Calculations on OCHC(O)O adsorbed on Cu(111) with rev-vdW-DF2 yield a shortest O–Cu bond length between adsorbate and surface of 1.99 Å, a d_max(O-C) within the adsorbate of 1.27 Å, a C–H bond length in the adsorbate of 1.11 Å and a C–C bond length in the adsorbate of 1.54 Å.